Calculated properties

## tetragonal TiSiO4 (space group No. 91)
rigid-ion Morse (force field) results
highest zone-center phonon frequency of the computed cell: 1058 cm⁻¹
energy difference ΔE with respect to the F-43m ordered configuration: 13.17 meV atom⁻¹

## orthorhombic Al4N3P (space group No. 38)
PBEsol results
volume: 12.6 Å3/atom